Task: estimate the PBE+U result for ZnHfO3 [R32].
Answer: mean electron mass 0.38 electron masses

Task: estimate the PBE+D3 result for ordered Ga0.5Al0.5P [P-4m2].
Answer: mean electron mass 0.45 electron masses

Task: estimate the PBE+D3(BJ) result for AlInS3 [Cm] (-2% uniaxial strain along [010]).
Answer: mean electron mass 0.40 electron masses

Task: estimate the PBE+D3(BJ) result for ordered AlTe0.5Se0.5 [R3m] (remark: doubtful).
Answer: mean electron mass 0.40 electron masses

Task: estimate the WC result for ordered Sn0.5Ge0.5Se [Pmn2_1] (+1.6% biaxial strain in the (010) plane).
Answer: mean electron mass 0.30 electron masses

Q: What does PBEsol give for BST 50/50 [R3m]?
A: The mean electron mass is 0.76 electron masses.

Q: What does LDA give for MnBaAsCl [Cm]?
A: The mean electron mass is 0.88 electron masses.

Q: What does PBEsol give for RbGaH4 [I-4m2] (+1.5% shear strain between [001] and [110])?
A: The mean electron mass is 0.38 electron masses.

Task: estimate the PBEsol result for lead zirconate titanate 50/50 [R3m] (-1.6% biaxial strain in the (0001) plane).
Answer: mean electron mass 1.07 electron masses

Q: What does PBEsol give for Cu2InAlO4 [P-6m2] (remark: doubtful: the differences between the cells may be largely numerical noise or rounding)?
A: The mean electron mass is 0.64 electron masses.

Task: estimate the PBEsol result for SnGeS4 [I-4] (+2.4% uniaxial strain along [100]).
Answer: mean electron mass 0.35 electron masses

Experiment gives unstrained WO3 (P21/c) an electron mass of 0.9 m_e (298 K, approximate value).
Task: estimate the PBE result for tungstic oxide [P-42_1m] (-2% biaxial strain in the (001) plane) (remark: doubtful).
Answer: mean electron mass 0.26 electron masses